Formula; Symmetry; Method; Cell volume per atom [Å³ per atom]
monoclinic Pt2HfSe6; C2/m, monoclinic; PBE+D3(BJ); 21.9
trigonal ordered HgS0.5Se0.5; P3m1, trigonal; SevenNet-l3i5 (machine-learned potential); 29.0
Zn4TeSeS2; P-42m; DFT (PBEsol); 22.1
rhombohedral Zr2La4SiO12; R-3, rhombohedral; DFT (PBEsol); 12.5